{"formula": "bare (11-20) face of AlN", "case": "reaction SiH2Cl2(g) → SiH2Cl* + Cl* (dissociative adsorption; SiH2Cl goes to the N atom and Cl to the Al atom) at two bonded surface atoms (bare Al and bare N), 1.07 nm² supercell", "xc": "r2SCAN+rVV10", "ZPE correction to E_ads (before reaction) [eV]": 0.04, "ZPE correction to the reaction energy, separated reactants to product [eV]": 0.03}
{"formula": "In-Ga-Zn oxide (amorphous, 1:3:2 metal atomic ratio)", "case": "Ga atom (bonded to 4 O; 3.73 Å from the defect) at an O vacancy (charge 0; the missing O was bonded to 2 Ga and 1 Zn; nearest metals Ga at 1.5 Å, Ga at 1.5 Å, Zn at 2.0 Å, Ga at 2.9 Å and Zn at 3.5 Å)", "xc": "DFT (r2SCAN)", "remark": "such values missed their lab check; a learned potential made the glass", "⁷¹Ga C_Q [MHz]": 7.8, "quadrupolar asymmetry parameter ηQ": 0.19}
{"formula": "gas-phase dissociation V(NtBu)H3 → VH3 + NtBu", "xc": "CCSD(T)//ωB97X-D3(BJ)", "remark": "not checked against measurements; some of this molecule's thresholds have a large triples correction", "BDE(0 K) [eV]": 4.97}
{"formula": "amorphous ZrSiO4", "case": "one N2 molecule, at one cell's bottleneck, in a ring of 3 Zr, 4 Si and 7 O atoms, centred 1.59 Å from the nearest atom of the undisturbed glass, closest contact N to O 2.41 Å", "xc": "r2SCAN on r2SCAN+rVV10 geometries", "remark": "not checked against measurements; a learned potential made the glass", "ETS − E_gas for permeation (TS: highest point of the easiest path through the glass, gas: free-gas reference state) [eV]": 2.88, "activation energy for diffusion, from the most stable site to the top of the easiest path through the glass [eV]": 2.79}
{"formula": "gaseous GaMe3(py)", "case": "name: trimethyl(pyridine)gallium", "xc": "G0W0@ωB97X-D3(BJ)//ωB97X-D3(BJ)", "remark": "not checked against measurements", "binding energy of occupied level 14 counted down from the HOMO, degenerate levels counted once [eV]": 18.6, "binding energy of occupied level 15 counted down from the HOMO, degenerate levels counted once [eV]": 20.7, "binding energy of occupied level 16 counted down from the HOMO, degenerate levels counted once [eV]": 21.2, "binding energy of occupied level 17 counted down from the HOMO, degenerate levels counted once [eV]": 21.3, "binding energy of occupied level 18 counted down from the HOMO, degenerate levels counted once [eV]": 21.5, "binding energy of occupied level 19 counted down from the HOMO, degenerate levels counted once [eV]": 23.9}
{"formula": "hydroxylated anatase TiO2 (001) facet with 4.7 singly coordinated OH groups per nm²", "case": "C atom (bonded to H and 2 N; C-N 1.33 to 1.34 Å) of intact adsorbed 1,2,4-triazole, adsorbate coverage of 0.78 per nm²", "xc": "r2SCAN on r2SCAN+rVV10 geometries", "remark": "the real surface's full reconstruction is left out", "ground-state Bader charge of C [e]": 1.08, "net Bader charge of the core-ionized carbon atom, core-hole charge included [e]": -0.22, "adsorbate Bader electron gain in the core-hole state (overstates charge transfer)": 0.15}
{"formula": "monoclinic HfO2", "sg": "P21/c, monoclinic", "case": "S_O–Lu_Hf pair, charge +3, on the O site with 3 Hf at 2.04 to 2.14 Å, atom: S with 2 O at 1.58 to 1.61 Å, 3 Hf at 2.44 to 3.08 Å and 1 Lu at 2.79 Å, part of the defect", "xc": "HSE06 ΔSCF on r2SCAN geometries", "remark": "such values missed their lab check, which had only other elements", "S 2p core-level binding energy shift relative to substitutional S on the O site in charge state 0 [eV]": 6.34}
{"formula": "interstitial carbon near the 4H-SiC(0001)/Al2O3 interface", "case": "2.8 Å into the amorphous Al2O3 from interface 1, the Si face, (0001), of 4H-SiC against Al2O3, bonded to 1 Al + 2 O at charge +2, bonded to 2 Al + 1 H + 1 O at charge -2", "xc": "hybrid DFT (HSE06)", "remark": "one site in one model; its rebonding leaves an atom further out short of a bond; the defect moves or rebonds away from this site; this method missed its lab check", "U_eff (q = 0) [eV]": 0.92, "U_eff (q = -1) [eV]": 0.79}
{"formula": "reaction RuCl2(CO)3* → RuCl2(CO)2* + CO* on Ru/Si-terminated CsCl-type RuSi(110) precovered with 4.1 I per nm²", "case": "surface cell area 0.97 nm²", "xc": "RPBE//rev-vdW-DF2", "remark": "it binds differently on the clean surface", "coverage-induced shift of the transition-state energy from its clean-surface value, both relative to the gas phase [eV]": 3.37}
{"formula": "O vacancy near the interface of SiO2 deposited on the polar faces of Al0.25Ga0.75N", "case": "a-SiO2, 2.6 Å from interface 1 on metal-polar Al0.25Ga0.75N(0001), site with 2 Si neighbours", "xc": "HISS", "remark": "one site in one model; shallow levels aren't counted", "stable charge state at the VBM of Al0.25Ga0.75N [e]": 2, "thermodynamically stable charge state at EF = E_CBM in Al0.25Ga0.75N [e]": 0.00}
{"formula": "amorphous InZnO_x (In/Zn = 2/1)", "case": "O atom (neighbours Zn at 2.04 Å (which has 4 O), In at 2.17 Å (5 O), In at 2.18 Å (5 O), In at 2.50 Å (5 O); 2.21 Å from the defect) at an O vacancy (charge +2; the missing O was bonded to 3 In and 1 Zn; nearest metals Zn at 2.1 Å, In at 2.4 Å, In at 2.5 Å, In at 3.0 Å and Zn at 3.7 Å)", "xc": "LAK on r2SCAN geometries", "remark": "such values missed their lab check; a learned potential made the glass; includes a lasting rearrangement of the glass", "¹⁷O C_Q [MHz]": 1.70, "quadrupolar asymmetry parameter ηQ": 0.48}
{"formula": "amorphous In-Ga-Zn oxide (In:Ga:Zn = 1:1:2)", "case": "In atom (bonded to 6 O at 2.10 to 2.47 Å), defect-free, quenched sample 7", "xc": "LAK on r2SCAN geometries", "remark": "such values missed their lab check, which had only other elements; a learned potential made the glass", "indium-115 quadrupolar coupling C_Q [MHz]": 243}